Computed values

a-InGaZnO₄ (low density, 5.24 g/cc), O atom (neighbours Ga at 1.82 Å (which has 4 O), Ga at 1.85 Å (4 O), Zn at 1.94 Å (4 O)), no defects, quench #7, broadening = 1 eV, energy calibrated to expt. ZnO peak by r²SCAN with half a core hole (remark: not checked against measurements; a learned potential made the glass) => maximum cross-section σ_max of the 1st of 2 O K-edge absorption peaks 1.19 Mb, O K-edge XAS intensity at the top of peak 2 of 2 (as a cross section) 1.24 Mb